Calculated properties

Formula; System; Method; d_Bi–O (6 nearest O) [Å]; Longitudinal force constant Φ_L(Bi–O) for the 6 O atoms nearest to Bi [eV/Å²]
MgO; bismuth at the magnesium position, in the q = +3 charge state; r2SCAN meta-GGA; 2.09; 12.0